DFT results

## parallel-plate capacitor of wurtzite-type AlN(0001) with both Mo(110) plates grounded, MFM stack with abrupt interfaces, single-domain FE of 10 cation layers, BCC molybdenum strained to the FE lattice
RPBE on r²SCAN+rVV10 geometries results
remark: the same calculation in r2SCAN+rVV10 missed its lab check; includes any change in the interface's bonding
n-type Schottky barrier for P away from the electrode relative to P toward it: -0.62 eV

## shorted metal-ferroelectric-metal structure of Pca2_1 Hf0.5Zr0.5O2(111) with Ru(0001) as top and bottom electrodes, 6 cation planes thick, ordered alloy, hcp Ru strained to fit the film, abrupt single-domain model, polarization counted from cubic fluorite, with W in place of all the outermost cations and 1 O added for each outermost cation at its top interface, at the top electrode
r²SCAN+rVV10 results
remark: this method missed its lab check; includes any change in the interface's bonding
n-type Schottky barrier for P away from the electrode relative to P toward it: 0.39 eV
change in electron barrier height on polarisation reversal (away from the electrode minus towards it, rescaled to a thick film): 0.41 eV
effective screening length λ_eff: 0.057 Å

## parallel-plate capacitor of wurtzite-type Al0.67Sc0.33N(0001) with both Pt(111) plates grounded, 8 cation planes thick, ordered alloy with zigzag chains of the rarer cation, fcc Pt strained to fit the film, abrupt single-domain model, with 1/3 N added for each outermost cation at its top interface, at the bottom electrode
r²SCAN+rVV10 results
remark: this method missed its lab check; includes any change in the interface's bonding
n-type Schottky barrier for P away from the electrode relative to P toward it: -0.31 eV
change in electron barrier height on polarisation reversal (away from the electrode minus towards it, rescaled to a thick film): -0.31 eV
effective screening length λ_eff: -0.013 Å

## parallel-plate capacitor of wurtzite-type Al0.67Sc0.33N(0001) with both Mo(110) plates grounded, 6-cation-plane alloy film, zigzag-chain minority-cation order, Mo (bcc) strained to match, abrupt contacts, single-domain state
r²SCAN+rVV10 results
remark: this method missed its lab check; the film is so thin that its interfaces distort its middle; includes any change in the interface's bonding
n-type Schottky barrier for P away from the electrode relative to P toward it: -0.51 eV
change in electron barrier height on polarisation reversal (away from the electrode minus towards it, rescaled to a thick film): -0.48 eV
effective screening length λ_eff: -0.020 Å

## metal-ferroelectric-metal stack of (001)-oriented P4mm PbTiO3 and Pt(001) electrodes at zero bias, 17 cation planes thick, ending in TiO2, fcc Pt strained to fit the film, abrupt single-domain model, with Hf in place of all the outermost cations at its top interface, at the bottom electrode
r²SCAN+rVV10 results
remark: this method missed its lab check; includes any change in the interface's bonding
n-type Schottky barrier for P away from the electrode relative to P toward it: 0.58 eV
change in electron barrier height on polarisation reversal (away from the electrode minus towards it, rescaled to a thick film): 0.55 eV
effective screening length λ_eff: 0.027 Å

## short-circuited metal-ferroelectric-metal capacitor of P4mm KNbO3(001) with SrO-terminated SrMoO3(001) as the metal, 17 cation-containing layers, NbO2 facing the electrodes, cubic SrMoO3 perovskite strained into registry with the film, atomically abrupt, monodomain
TASK on r²SCAN+rVV10 geometries results
remark: the same calculation in r2SCAN+rVV10 missed its lab check; sensitive to the k-mesh; carriers spilled into the film in r2SCAN+rVV10, so barriers and fields reflect a pinned band edge, not the interface; rough, as the potential in the film isn't linear; includes any change in the interface's bonding
n-type Schottky barrier for P away from the electrode relative to P toward it: -0.02 eV

## shorted metal-ferroelectric-metal structure of Pca2_1 Hf0.5Zr0.5O2(001) with Mo(110) as top and bottom electrodes, 8 cation planes thick, ordered alloy, bcc Mo strained to fit the film, abrupt single-domain model, polarization counted from cubic fluorite, with 1 O removed for each outermost cation at its top interface, at the bottom electrode
r²SCAN+rVV10 results
remark: this method missed its lab check; includes any change in the interface's bonding
n-type Schottky barrier for P away from the electrode relative to P toward it: -0.11 eV
change in electron barrier height on polarisation reversal (away from the electrode minus towards it, rescaled to a thick film): -0.12 eV
effective screening length λ_eff: -0.010 Å

## parallel-plate capacitor of wurtzite-type AlN(0001) with both W(110) plates grounded, MFM stack with abrupt interfaces, single-domain FE of 6 cation layers, BCC tungsten strained to the FE lattice
RPBE on r²SCAN+rVV10 geometries results
remark: the same calculation in r2SCAN+rVV10 missed its lab check; the film is so thin that its interfaces distort its middle; includes any change in the interface's bonding
n-type Schottky barrier for P away from the electrode relative to P toward it: -0.86 eV

## metal-ferroelectric-metal stack of (001)-oriented P4mm PbTiO3 and Ag(001) electrodes at zero bias, 17 cation planes thick, ending in PbO, fcc Ag strained to fit the film, abrupt single-domain model
PBEsol on r²SCAN+rVV10 geometries results
remark: the same calculation in r2SCAN+rVV10 missed its lab check; the electrode is strained by up to 5.0%; sensitive to the k-mesh; a band edge is near the Fermi level in r2SCAN+rVV10, so carriers may spill into the film; includes any change in the interface's bonding
n-type Schottky barrier for P away from the electrode relative to P toward it: 1.32 eV

## polar o-phase (Pca21) Hf0.5Zr0.5O2 (001) layer between two grounded Si-terminated CoSi2 (001) contacts, thickness 16 cation planes, ordered alloy, CoSi2 (fluorite structure) strained to the film, abrupt single-domain model, P relative to cubic fluorite
LDA on r²SCAN+rVV10 geometries results
remark: the same calculation in r2SCAN+rVV10 missed its lab check; the electrode is strained by up to 5.1%; includes any change in the interface's bonding
n-type Schottky barrier for P away from the electrode relative to P toward it: 0.00 eV

## parallel-plate capacitor of wurtzite-type Al0.67Sc0.33N(0001) with both Rh(110) plates grounded, 8 cation layers thick, ordered alloy with minority cations in zigzag chains, fcc Rh strained to match the film, abrupt interfaces, single domain
r²SCAN+rVV10 results
remark: this method missed its lab check; the electrode is strained by up to 5.0%; includes any change in the interface's bonding
n-type Schottky barrier for P away from the electrode relative to P toward it: 0.94 eV
change in electron barrier height on polarisation reversal (away from the electrode minus towards it, rescaled to a thick film): 1.03 eV
effective screening length λ_eff: 0.043 Å

## VN(001)/P4mm-BaTiO3(001)/VN(001) capacitor under short-circuit boundary conditions, 17 cation planes thick, ending in TiO2, rock-salt VN strained to fit the film, abrupt single-domain model
RPBE on r²SCAN+rVV10 geometries results
remark: the same calculation in r2SCAN+rVV10 missed its lab check; carriers spilled into the film in r2SCAN+rVV10, so barriers and fields reflect a pinned band edge, not the interface; includes any change in the interface's bonding
n-type Schottky barrier for P away from the electrode relative to P toward it: 0.10 eV

## a shorted capacitor of polar (Pca21) ZrO2 (001) between Mo(110) electrodes, 6 cation planes thick, bcc Mo strained to fit the film, abrupt single-domain model, polarization counted from cubic fluorite
RPBE on r²SCAN+rVV10 geometries results
remark: the same calculation in r2SCAN+rVV10 missed its lab check; the film is so thin that its interfaces distort its middle; includes any change in the interface's bonding
n-type Schottky barrier for P away from the electrode relative to P toward it: 0.09 eV

## metal-ferroelectric-metal stack of (001)-oriented P4mm PbTiO3 and Cu(001) electrodes at zero bias, 17 cation planes thick, ending in PbO, fcc Cu strained to fit the film, abrupt single-domain model
PBEsol on r²SCAN+rVV10 geometries results
remark: the same calculation in r2SCAN+rVV10 missed its lab check; the electrode is strained by up to 8.7%; a band edge is near the Fermi level in r2SCAN+rVV10, so carriers may spill into the film; includes any change in the interface's bonding
n-type Schottky barrier for P away from the electrode relative to P toward it: 1.02 eV

## a shorted capacitor of polar (Pca21) Hf0.5Zr0.5O2 (001) between Re(0001) electrodes, 8 cation planes thick, ordered alloy, hcp Re strained to fit the film, abrupt single-domain model, polarization counted from cubic fluorite
RPBE on r²SCAN+rVV10 geometries results
remark: the same calculation in r2SCAN+rVV10 missed its lab check; the electrode is strained by up to 5.5%; includes any change in the interface's bonding
n-type Schottky barrier for P away from the electrode relative to P toward it: -0.56 eV

## short-circuited metal-ferroelectric-metal capacitor of P4mm PbTiO3(001) with SrO-terminated SrIrO3(001) as the metal, 17 cation-containing layers, TiO2 facing the electrodes, cubic SrIrO3 perovskite strained into registry with the film, atomically abrupt, monodomain
PBEsol with a finer k-mesh on r²SCAN+rVV10 geometries results
remark: the same calculation in r2SCAN+rVV10 missed its lab check; carriers spilled into the film in r2SCAN+rVV10, so barriers and fields reflect a pinned band edge, not the interface; includes any change in the interface's bonding
n-type Schottky barrier for P away from the electrode relative to P toward it: 1.20 eV

## metal-ferroelectric-metal stack of (001)-oriented P4mm PbTiO3 and V(001) electrodes at zero bias, tFE = 17 cation layers, PbO-terminated, BCC V strained to the ferroelectric's lattice, sharp interfaces, single domain
r²SCAN+rVV10 results
remark: this method missed its lab check; the electrode is strained by up to 7.9%; carriers spilled into the film in r2SCAN+rVV10, so barriers and fields reflect a pinned band edge, not the interface; includes any change in the interface's bonding
n-type Schottky barrier for P away from the electrode relative to P toward it: -0.10 eV
change in electron barrier height on polarisation reversal (away from the electrode minus towards it, rescaled to a thick film): -0.09 eV
effective screening length λ_eff: -0.004 Å

## shorted metal-ferroelectric-metal structure of Pca2_1 Hf0.5Zr0.5O2(001) with W(110) as top and bottom electrodes, 8 cation planes thick, ordered alloy, bcc W strained to fit the film, abrupt single-domain model, polarization counted from cubic fluorite, with Ti in place of all the outermost cations at its top interface, at the top electrode
LDA on r²SCAN+rVV10 geometries results
remark: the same calculation in r2SCAN+rVV10 missed its lab check; includes any change in the interface's bonding
n-type Schottky barrier for P away from the electrode relative to P toward it: -0.12 eV

## metal-ferroelectric-metal stack of (001)-oriented P4mm BaTiO3 and Ir(001) electrodes at zero bias, 17 cation planes thick, ending in BaO, fcc Ir strained to fit the film, abrupt single-domain model
PBEsol on r²SCAN+rVV10 geometries results
remark: the same calculation in r2SCAN+rVV10 missed its lab check; carriers spilled into the film in r2SCAN+rVV10, so barriers and fields reflect a pinned band edge, not the interface; includes any change in the interface's bonding
n-type Schottky barrier for P away from the electrode relative to P toward it: -0.90 eV

## ferroelectric Pca2_1 Hf0.5Zr0.5O2(001) film sandwiched between Ti-terminated TiN(111) electrodes under short-circuit conditions, 8 cation planes thick, ordered alloy, rock-salt TiN strained to fit the film, abrupt single-domain model, polarization counted from cubic fluorite, with 1/6 O added for each outermost cation at its top interface, at the bottom electrode
r²SCAN+rVV10 results
remark: this method missed its lab check; sensitive to spin; includes any change in the interface's bonding
n-type Schottky barrier for P away from the electrode relative to P toward it: 0.35 eV
change in electron barrier height on polarisation reversal (away from the electrode minus towards it, rescaled to a thick film): 0.38 eV
effective screening length λ_eff: 0.030 Å

## short-circuited metal-ferroelectric-metal capacitor of P4mm PbTiO3(001) with RuO2-terminated SrRuO3(001) as the metal, 13 cation-containing layers, PbO facing the electrodes, cubic SrRuO3 perovskite strained into registry with the film, atomically abrupt, monodomain
RPBE on r²SCAN+rVV10 geometries results
remark: the same calculation in r2SCAN+rVV10 missed its lab check; a band edge is near the Fermi level in r2SCAN+rVV10, so carriers may spill into the film; includes any change in the interface's bonding
n-type Schottky barrier for P away from the electrode relative to P toward it: 0.99 eV

## (0001)-oriented wurtzite Al0.67Sc0.33N between short-circuited titanium-terminated TiC(111) electrodes, 8 cation planes in the film, cation-ordered with zigzag chains of the minority species, lattice mismatch taken up by straining the rock-salt TiC, sharp-interface monodomain model
LDA on r²SCAN+rVV10 geometries results
remark: the same calculation in r2SCAN+rVV10 missed its lab check; the electrode is strained by up to 7.1%; a band edge is near the Fermi level in r2SCAN+rVV10, so carriers may spill into the film; includes any change in the interface's bonding
n-type Schottky barrier for P away from the electrode relative to P toward it: 0.36 eV

## (0001)-oriented wurtzite Al0.67Sc0.33N between short-circuited aluminum-terminated RuAl(001) electrodes, 8-cation-layer monodomain film, minority cations ordered in zigzag chains, sharp interfaces, CsCl-structure RuAl electrodes strained to the film lattice
r²SCAN+rVV10 results
remark: this method missed its lab check; the electrode is strained by up to 5.5%; includes any change in the interface's bonding
n-type Schottky barrier for P away from the electrode relative to P toward it: -0.04 eV
change in electron barrier height on polarisation reversal (away from the electrode minus towards it, rescaled to a thick film): -0.04 eV
effective screening length λ_eff: -0.002 Å

## (0001)-oriented wurtzite AlN between short-circuited titanium-terminated TiN(111) electrodes, 12 cation layers, mismatch taken up by straining the rock-salt TiN, abrupt interfaces, no domain walls
LDA on r²SCAN+rVV10 geometries results
remark: the same calculation in r2SCAN+rVV10 missed its lab check; sensitive to spin; includes any change in the interface's bonding
n-type Schottky barrier for P away from the electrode relative to P toward it: -0.25 eV

## short-circuited NiAl(110)/ZrO2(001)/NiAl(110) capacitor with a ferroelectric Pca2_1 film, 8 cation layers thick, CsCl-type NiAl strained to match the film, abrupt interfaces, single domain, polarization referenced to cubic fluorite
LDA on r²SCAN+rVV10 geometries results
remark: the same calculation in r2SCAN+rVV10 missed its lab check; the electrode is strained by up to 7.8%; an electrode reconstructed; includes any change in the interface's bonding
n-type Schottky barrier for P away from the electrode relative to P toward it: 0.33 eV

## (0001)-oriented WZ AlN between two shorted SrIrO3(001) electrodes terminated by IrO2 planes, 8 cation planes thick, cubic perovskite SrIrO3 strained to fit the film, single domain
RPBE on r²SCAN+rVV10 geometries results
remark: the same calculation in r2SCAN+rVV10 missed its lab check; an electrode reconstructed; an interface reacted; includes any change in the interface's bonding
n-type Schottky barrier for P away from the electrode relative to P toward it: 0.46 eV

## ferroelectric Pca2_1 HfO2(001) film sandwiched between B-terminated ZrB2(0001) electrodes under short-circuit conditions, 8 cation layers thick, AlB2-type ZrB2 strained to match the film, abrupt interfaces, single domain, polarization referenced to cubic fluorite
PBEsol on r²SCAN+rVV10 geometries results
remark: the same calculation in r2SCAN+rVV10 missed its lab check; includes any change in the interface's bonding
n-type Schottky barrier for P away from the electrode relative to P toward it: -0.68 eV

## short-circuited RuAl(110)/ZrO2(001)/RuAl(110) capacitor with a ferroelectric Pca2_1 film, 8 cation layers thick, CsCl-type RuAl strained to match the film, abrupt interfaces, single domain, polarization referenced to cubic fluorite
PBEsol with a finer k-mesh on r²SCAN+rVV10 geometries results
remark: the same calculation in r2SCAN+rVV10 missed its lab check; includes any change in the interface's bonding
n-type Schottky barrier for P away from the electrode relative to P toward it: -0.17 eV

## ferroelectric Pca2_1 Hf0.5Zr0.5O2(001) film sandwiched between Hf-terminated HfN(111) electrodes under short-circuit conditions, 8 cation layers, ordered alloy, rock-salt HfN strained to match the film, abrupt interfaces, single domain, polarization referenced to cubic fluorite
PBEsol on r²SCAN+rVV10 geometries results
remark: the same calculation in r2SCAN+rVV10 missed its lab check; the electrode is strained by up to 5.3%; includes any change in the interface's bonding
n-type Schottky barrier for P away from the electrode relative to P toward it: 0.29 eV

## a shorted capacitor of tetragonal (P4mm) PbTiO3 (001) between Co-ended CoAl(001) electrodes, 17 cation planes thick, ending in PbO, CsCl-type CoAl strained to fit the film, abrupt single-domain model
PBEsol with a finer k-mesh on r²SCAN+rVV10 geometries results
remark: the same calculation in r2SCAN+rVV10 missed its lab check; sensitive to spin; carriers spilled into the film in r2SCAN+rVV10, so barriers and fields reflect a pinned band edge, not the interface; includes any change in the interface's bonding
n-type Schottky barrier for P away from the electrode relative to P toward it: 0.66 eV

## a shorted capacitor of tetragonal (P4mm) PbTiO3 (001) between TiN(001) electrodes, 16 cation planes thick, ending in TiO2 below and PbO above, rock-salt TiN strained to fit the film, abrupt single-domain model, at the top electrode
LDA on r²SCAN+rVV10 geometries results
remark: the same calculation in r2SCAN+rVV10 missed its lab check; the electrode is strained by up to 8.1%; sensitive to the k-mesh; carriers spilled into the film in r2SCAN+rVV10, so barriers and fields reflect a pinned band edge, not the interface; includes any change in the interface's bonding
n-type Schottky barrier for P away from the electrode relative to P toward it: 0.13 eV

## (0001)-oriented wurtzite GaN between short-circuited tantalum-terminated TaC(111) electrodes, 8-cation-layer monodomain film, rock-salt TaC electrodes strained to match it
RPBE on r²SCAN+rVV10 geometries results
remark: the same calculation in r2SCAN+rVV10 missed its lab check; an interface reacted; a band edge is near the Fermi level in r2SCAN+rVV10, so carriers may spill into the film; includes any change in the interface's bonding
n-type Schottky barrier for P away from the electrode relative to P toward it: 0.34 eV